formula & case & theory & remark & result \\
\hline
OOH adsorbed on CO-precovered Rh(111) with 9.9 CO per nm² & 1.01 nm² cell & optB88-vdW//rev-vdW-DF2 & the same calculation in rev-vdW-DF2 missed its lab check on clean surfaces; an adsorbed state may be short-lived; a bond is so stretched that an adsorbate may be little more than its pieces; includes a transfer of charge that depends on the cell, and is probably overstated & ΔΔE_ads vs. clean surface (positive = weaker binding) 0.37 eV \\
bare Ru(0001) & C atom (bonded to 3 H and Pt; one of 3 alike) of intact adsorbed Pt(MeCp)Me3, coverage 0.99 per nm² & r2SCAN+rVV10 & partly dissociated, with a bond stretched by over 18%; at best metastable, as a reacted form is lower & d_min(C–H) 1.09 Å; maximum C–H bond length 1.10 Å; C–Pt bond length 2.12 Å; perpendicular height above the outermost heavy atom of the adsorbate-free substrate 2.7 Å \\
hydroxylated (0001) slab of wurtzite ZnO (bridging OH: 5.6 nm⁻²) & surface Zn atom (bonded to H and 3 O; 1.0 Å below the adsorbate-free surface's top heavy atom) beside reacted SiHMe3 (split into C3H9Si (on O) and H (on Zn)), coverage 0.92 per nm² & r2SCAN ΔSCF on r2SCAN+rVV10 geometries & its lab check passed, but had no case like this; the slab has an unscreened polarization field; the slab's own field lowers the top's lines by roughly 0.2 eV against the substrate's; its calibration, in a metal, may not carry over; other products may be lower & Zn 2p3/2 core ionization energy (relative to the vacuum level of the surface with no adsorbate, calibrated using one experimental peak) 1023.99 eV \\
B at the coincidence interface of Cu(111) with Ti-terminated TiN(111) & substituting for Cu 1.1 Å from the interface plane, one solute atom per 0.66 nm², matched at 4:3 surface cells, rotated by 30°, TiN strained by -2.4% and -2.4% & r2SCAN meta-GGA & not checked against measurements; an idealized interface, with no sites tried inside the TiN & segregation energy with respect to the interstitial solute in bulk Cu (negative if bound) -1.05 eV \\
amorphous Ga-Zn oxide (Ga:Zn = 5:1) & O atom (bonded to 2 Ga and 1 Zn; 3.67 Å from the defect) at an O vacancy (charge +2; the missing O was bonded to 4 Ga; nearest metals Ga at 2.0 Å, Ga at 2.1 Å, Ga at 2.3 Å, Ga at 2.4 Å and Ga at 3.6 Å) & HSE06 on r2SCAN geometries & such values missed their lab check; a learned potential made the glass & NQCC C_Q for ¹⁷O 5.71 MHz \\
otherwise H-covered Si(110) & gain peak (mostly the Si-H stretch of SiH bonded to three Si; the lower in wavenumber of 2 such) in the infrared difference spectrum (after less before, reacting groups only, field normal to the surface, 20 cm-1 line width) of the step GaCl3(g) → GaCl2* + Cl* (at two bonded surface atoms (bare Si and bare Si)), 1.3 nm² cell & r2SCAN+rVV10 & the product may have lower forms & ν̃_harm 2119 cm^-1 \\
Si-C cleavage by F⁻(aq) in SiF3-C(SiH3)3 (cluster model for SiC or SiCO) & 3 further explicit waters, etchant at 1 mol/L, associative path & ωB97M-V/SMD//B3LYP-D4 & this method missed its lab check; no saddle was found, so a constrained structure stands in for it & electronic energy of the Si–F bond-forming first transition state with respect to the separated reactants -22.0 kJ/mol; E_elec(TS3, Si–C cleavage) − ΣE_elec(isolated reactants) 6.2 kJ/mol \\
the reaction Hf(CH3O)(MeCp)2(NH2)* → Hf(CH3OH)(MeCp)2(NH)* on Hf/N-terminated HfN(100) & - & harmonic transition-state theory on r2SCAN+rVV10//rev-vdW-DF2 & the same calculation in rev-vdW-DF2 missed its lab check on barriers; a pose with a barely broken bond is lower; the barrier may be far too high, as the path may not begin at the reactant's lowest pose & common logarithm of the rate constant of the back reaction in s⁻¹ at 300 °C 3.6 \\